DFT results

An O atom (bonded to 4 In; 2.93 Å from the defect) at interstitial H (charge -1; as H on metal; nearest metals Zn at 1.9 Å, In at 1.9 Å, In at 2.1 Å, In at 3.1 Å and In at 3.2 Å) in non-crystalline In–Ga–Zn oxide with [In]:[Ga]:[Zn] = 3:1:1 was studied in LAK on r2SCAN geometries (remark: such values missed their lab check; a learned potential made the glass; usually not the lowest form at this charge; includes a lasting rearrangement of the glass), where its quadrupole coupling C_Q of ¹⁷O equals 2.07 MHz.

Within RPBE//rev-vdW-DF2, the reaction Hhfac* → hfac* + H* on Al/Cu-terminated θ-CuAl2(101) (Hhfac: hexafluoroacetylacetone (enol), hfac: hexafluoroacetylacetonate) (remark: the surface itself rearranges) is found to have an activation barrier from the adsorbed reactant of 0.96 eV and an energy of the transition state relative to the gas-phase reactant of 0.53 eV.